Computed values

An O atom (bonded to 3 In and 1 Ga; 3.69 Å from the defect) at interstitial H (charge +1; as a hydroxyl; nearest metals Ga at 2.5 Å, In at 2.7 Å, In at 3.0 Å, In at 3.3 Å and Zn at 3.5 Å) in amorphous multicomponent oxide with In, Ga and Zn cations in a mole ratio of 2:1:1 was studied in HSE06 on r2SCAN geometries (remark: such values missed their lab check; a learned potential made the glass), where its C_Q(¹⁷O) equals -3.13 MHz.

gaseous Mo(PhEt)(CO) (name: carbonyl(ethylbenzene)molybdenum) was studied in ωB97M-V//ωB97X-D3(BJ), where its multiplicity of the most stable spin state equals 1.

gaseous WCp(NO) (name: (cyclopentadienyl)(nitrosyl)tungsten) was studied in B2GP-PLYP-D3(BJ)//ωB97X-D3(BJ) (remark: not checked against measurements; a ground state's spin is unsure), where its IE_v equals 6.75 eV and its adiabatic ionization potential equals 6.60 eV.

Within HSE06 (partly with r2SCAN force constants) + T-matrix and Boltzmann transport, a Co substitutional on Ga in alpha-gallium nitride (charge -1, 3 unpaired electrons, no free-carrier scattering, 1e20 defects/cm³, averaged over directions) (remark: the same calculation in r2SCAN missed its lab check on dopants that give free carriers; the defect's scattering is probably a little low; leaves out scattering by the defect's spin or reorientation) is found to have a κL (300 K, boundary MFP 20 nm) of 19.8 W/(m·K), a κL (300 K, boundary MFP 100 nm) of 52.4 W/(m·K) and a κL (300 K, boundary MFP 1000 nm) of 116 W/(m·K).

Within r2SCAN-D4/SMD//B3LYP-D4, the aqueous reaction CH3C(O)OOH + GeH(OH)3 → CH3COOH + Ge(OH)4 (undissociated molecules at 1 mol/L in pure water, no explicit solvent) (remark: checked against only a few measurements) is found to have a Gibbs free energy of reaction at 25 °C of -365.6 kJ mol⁻¹.

Within ωB97M-V//ωB97X-D3(BJ), gaseous RhCl(CO)3 (name: tricarbonylchlororhodium) is found to have a C-centred 2p character of the orbital holding the additional electron in the structurally relaxed anion of 30 %, a Rh-centred 4d character of the orbital holding the additional electron in the structurally relaxed anion of 29 %, an O-centred 2p character of the orbital holding the additional electron in the structurally relaxed anion of 13 %, a C-centred 2s character of the orbital holding the additional electron in the structurally relaxed anion of 12 %, a Cl-centred 3p character of the orbital holding the additional electron in the structurally relaxed anion of 9 % and a fraction of the excess-electron orbital not spanned by the occupied free-atom shells at the anion equilibrium geometry of 7 %.

Within transition-state theory on r2SCAN+rVV10, a single Cu adatom at a close-packed step on the Mo(110) surface (remark: this method missed its lab check on barriers; the slab's magnetism may be an artefact; the prefactor is assumed, and may be tenfold off) is found to have a single-path rate of adatom descent at the step via atomic exchange at 25 °C of 1.8e-06 s⁻¹, a single-path rate of adatom descent at the step via atomic exchange at 100 °C of 0.0067 s⁻¹, a single-path rate of adatom descent at the step via atomic exchange at 250 °C of 78 s⁻¹ and a single-path rate of adatom descent at the step via atomic exchange at 400 °C of 14000 s⁻¹.

A Ga atom (neighbours O at 1.82, 1.84, 1.88 and 1.89 Å; nearest metal In at 2.79 Å; 4.7 Å from the defect) at an O vacancy (charge +1; the missing O was bonded to 3 In and 1 Ga; nearest metals In at 2.0 Å, In at 2.3 Å, In at 2.5 Å, Ga at 2.7 Å and Zn at 3.5 Å) in underdense amorphous InGaZnO4 of density 4.75 g/cm³ was studied in DFT (r2SCAN) (remark: not checked against measurements; a learned potential made the glass; this method's Ga and In couplings were 30 to 70% too small in two measured radicals; the isotropic part lacks core polarization; this form is never the stable one in HSE06), where its a_iso for ⁶⁹Ga equals 76.4 MHz, its ⁶⁹Ga principal hyperfine coupling (smallest in magnitude) equals 73.0 MHz, its principal ⁶⁹Ga HFCC (middle in magnitude) equals 73.8 MHz and its ⁶⁹Ga hyperfine principal value (largest in magnitude) equals 82.2 MHz.